At the MACE-MPA-0+D3(BJ) (machine-learned potential) level, La2 O6 Pb1 Sn1 (R-3) (+1% biaxial strain in the (0001) plane) shows an average volume per atom of 16.4 Å3/atom.

At the DFT (PBE) level, magnesium tin nitride (MgSnN2) (R3m) (+2% uniaxial strain along [0001]) shows an average volume per atom of 14.7 Å3/atom.

At the CHGNet 0.3.0 (machine-learned potential) level, O6 Pb1 Sr1 Ti2 (Pmm2) (-2.25% biaxial strain in the (010) plane) shows an average volume per atom of 12.6 Å3/atom.

According to PET-OMAD-S (machine-learned potential), O8 Ti3 Zr1 (C2/m) (at 6 GPa) has an average volume per atom of 10.6 Å3/atom.

According to DFT (PBEsol), BaSnO2S (P4/mmm) (at 2 GPa) has an average volume per atom of 17.5 Å3/atom.

According to PET-OMat-S (machine-learned potential), Co1 Ge1 Pt1 Si1 (Pm) (at 7.5 GPa) has an average volume per atom of 13.6 Å3/atom.

At the PET-OMat-S+D3(BJ) (machine-learned potential) level, Bi1 Sb1 Se1 Te2 (Cm) shows an average volume per atom of 31.0 Å3/atom.

At the DFT (PBE) level, B12 Pb1 Sn1 (P4/mmm) (at 6 GPa) shows an average volume per atom of 10.3 Å3/atom.